Computed values

- Hf₂Ti₂PdCu [Cmmm]: CHGNet 0.3.0 (machine-learned potential) (remark: doubtful: it relaxed to a cell whose proportions differ from the given one's by over 8%) atomic volume 17.6 Å³/atom
- Cd3Hg2Se2Te3 [Cm], -0.8% biaxial strain in the (001) plane: DFT (PBEsol) (remark: doubtful: it relaxed to a cell whose proportions differ from the given one's by over 8%) atomic volume 31.7 Å³/atom
- In2HfC [P63/mmc]: BEEF-vdW atomic volume 19.0 Å³/atom
- Cs₂K₂CdAsP [R3̄m], R-3m order with 0% unlike pairs: HSE06 hybrid DFT atomic volume 42.8 Å³/atom
- L12 PtCu₃: DFT (PBEsol) atomic volume 12.3 Å³/atom
- Fe8GaN4 [I4/m]: DFT (PBEsol) atomic volume 9.3 Å³/atom
- Nb3Mo3Ni2 [P4mm]: r2SCAN meta-GGA atomic volume 15.3 Å³/atom
- SrAgSn [P-62m]: PET-MAD-S 1.6 (machine-learned potential) atomic volume 27.0 Å³/atom
- La₂OsFeSi₄ [Amm2]: r2SCAN meta-GGA atomic volume 18.7 Å³/atom
- Hg₄Mg₃Se₂Te₅ [R3m]: PET-OMAD-S (machine-learned potential) atomic volume 32.2 Å³/atom
- Ag2HgSnS2Se2 [Cm]: r2SCAN meta-GGA atomic volume 26.4 Å³/atom
- Fr₂PdF₅ [P4/mmm], +0.5% biaxial strain in the (001) plane: PET-MAD-S 1.6 (machine-learned potential) atomic volume 22.1 Å³/atom
- Fe₃Al (triiron aluminide) [Fm3̄m]: SCAN+rVV10 (remark: doubtful) atomic volume 11.9 Å³/atom
- BaPbPCl [R3m]: PET-MAD-S 1.6 (machine-learned potential) atomic volume 32.9 Å³/atom
- Ga₆AlNSb₆ [Imm2]: r2SCAN meta-GGA atomic volume 25.6 Å³/atom
- Pd3Au2Ga2 [C2/m], -2% uniaxial strain along [001]: r2SCAN meta-GGA (remark: doubtful: the cells may differ in a second way, such as a distortion that only some of them made, so their differences needn't come from the stated change) atomic volume 16.1 Å³/atom
- Zr₃NiO [Cmcm], +0.75% biaxial strain in the (010) plane: MACE-MPA-0 (machine-learned potential) atomic volume 16.6 Å³/atom
- Sc2S3 [Fddd], at 1 GPa: PET-OMat-S (machine-learned potential) atomic volume 21.2 Å³/atom
- Cd₃Zn₂S₄Se [Imm2]: PET-MAD-S 1.6 (machine-learned potential) atomic volume 19.2 Å³/atom
- VGe₂ (vanadium digermanide) [I4/mmm]: DFT (PBEsol) atomic volume 14.3 Å³/atom
- Nb₅Ru [P4/mmm], -1% biaxial strain in the (001) plane: DFT (PBEsol) atomic volume 16.5 Å³/atom
- Ba₅Sr₃Ca₂Zn₂ [I4mm], I4mm order with 29% unlike pairs: r2SCAN meta-GGA atomic volume 48.3 Å³/atom
- Pd₁₅AgSn₄ [P4/mmm]: HISS atomic volume 15.8 Å³/atom
- Sc4PtAg3 [P4/mmm]: PET-OMAD-S (machine-learned potential) atomic volume 18.8 Å³/atom